With DFT-PBEsol, we obtain for a 2D slab of aluminium thiophosphate (using the CrPS$_4$ cell parameters) a mean nearest-neighbor separation of 2.107 Å, a vertical height h between the lowest and highest atoms of 3.700 Å and a ⟨d⟩ from the Al site to its 6 NNs of 2.420 Å.
With DFT-PBEsol, we obtain for Ti$_3$InN$_4$ in No. 221 a volume of 10 A^3/atom.